Simulation summary

* Ti3Sn [Cmcm], (041) surface: r2SCAN specific surface energy 1.6 J/m^2
* Sc2SnO5 [Cmcm], (100) surface: r2SCAN specific surface energy 1.0 J/m^2
* cubic Ti<sub>3</sub>Zn<sub>2</sub>N(221) slab [P4<sub>1</sub>32]: r2SCAN specific surface energy 2.1 J/m^2
* CaBe2Ge2-type LaPt<sub>2</sub>Ge<sub>2</sub>(112) slab: r²SCAN+rVV10 specific surface energy 1.3 J/m^2
* Na2TlGdCl6 [R-3], (0001) surface: r2SCAN specific surface energy 0.2 J/m^2
* triclinic LuY<sub>7</sub>Cr<sub>8</sub>Te<sub>8</sub>O<sub>48</sub>(012) slab [P-1]: r²SCAN+U (remark: may be polar) specific surface energy 1.4 J/m^2
* tetragonal Fe<sub>2</sub>Co<sub>3</sub>(110) slab [I4/mmm]: r2SCAN specific surface energy 2.7 J/m^2
* orthorhombic CsBaI<sub>3</sub>(131) slab [Cmcm]: r²SCAN+rVV10 specific surface energy 0.2 J/m^2
* orthorhombic VSCl(011) slab [Pmmn]: r²SCAN+D4 specific surface energy 0.4 J/m^2
* AgCuHgSnTe4 [I-4], (123) surface: r2SCAN specific surface energy 0.3 J/m^2
* Pt2Sn3 [P63/mmc], (10-11) surface: r²SCAN+rVV10 specific surface energy 1.2 J/m^2
* Na3GeTe3 [C2/c], (100) surface: r²SCAN+rVV10 (remark: perhaps lowered by a distortion) specific surface energy 0.3 J/m^2